Calculated properties

Task: estimate the r²SCAN+rVV10, for one domain at 0 K result for tetragonal InZn$_2$AgTe$_4$ (I-42m, tetragonal).
Answer: size of the longitudinal piezoelectric coefficient d along c 0.0 pC/N

Task: estimate the r²SCAN, for one domain at 0 K result for wurtzite-stannite Cu2ZnGeS4 (Pmn21).
Answer: size of the longitudinal piezoelectric coefficient d along c 1.4 pC/N

Task: estimate the r²SCAN+U+rVV10, for one domain at 0 K result for rhombohedral BiFeO3 (R3c).
Answer: size of the longitudinal piezoelectric coefficient d along c 14.9 pC/N

Q: What does r²SCAN, for one domain at 0 K give for tetragonal Sr$_3$GeO$_5$ (I4cm, tetragonal)?
A: The size of the longitudinal piezoelectric coefficient d along c is 17.8 pC/N.

Task: estimate the r²SCAN+rVV10, for one domain at 0 K result for tetragonal In$_2$SeS$_2$ (I4$_1$md, tetragonal).
Answer: size of the longitudinal piezoelectric coefficient d along c 6.9 pC/N

Q: What does r²SCAN, for one domain at 0 K give for tetragonal MnLi$_2$SiS$_4$ (I-4, tetragonal)?
A: The size of the longitudinal piezoelectric coefficient d along c is 0.0 pC/N.

Q: What does r²SCAN+rVV10, for one domain at 0 K give for Cs2TeS2 (Cmc21)?
A: The size of the longitudinal piezoelectric coefficient d along c is 11.2 pC/N.

Task: estimate the r²SCAN+rVV10, for one domain at 0 K result for wurtzite zinc telluride (P6$_3$mc, hexagonal).
Answer: size of the longitudinal piezoelectric coefficient d along c 1.0 pC/N

Task: estimate the r²SCAN, for one domain at 0 K result for BaMnTeO6 (P312).
Answer: size of the longitudinal piezoelectric coefficient d along c 0.0 pC/N

Task: estimate the PBEsol, for one domain at 0 K result for wurtzite zinc oxide.
Answer: size of the longitudinal piezoelectric coefficient d along c 12.0 pC/N

Task: estimate the r²SCAN, for one domain at 0 K result for orthorhombic ZnCd$_2$S$_3$ (Imm2, orthorhombic).
Answer: size of the longitudinal piezoelectric coefficient d along c 0.9 pC/N

Task: estimate the r²SCAN, for one domain at 0 K result for orthorhombic magnesium tin nitride (Pna2$_1$, orthorhombic).
Answer: size of the longitudinal piezoelectric coefficient d along c 8.8 pC/N

Task: estimate the r²SCAN, for one domain at 0 K result for orthorhombic TiSc$_2$O$_5$ (Amm2, orthorhombic).
Answer: size of the longitudinal piezoelectric coefficient d along c 0.4 pC/N

Q: What does r²SCAN+U, for one domain at 0 K give for orthorhombic sodium ozonide (Imm2, orthorhombic)?
A: The size of the longitudinal piezoelectric coefficient d along c is 20.5 pC/N.

Task: estimate the PBEsol, for one domain at 0 K result for orthorhombic Nb$_2$Bi$_{24}$O$_{41}$ (P222, orthorhombic).
Answer: size of the longitudinal piezoelectric coefficient d along c 0.0 pC/N

Q: What does r²SCAN, for one domain at 0 K give for BaZnGeSe4 (Ama2)?
A: The size of the longitudinal piezoelectric coefficient d along c is 0.4 pC/N.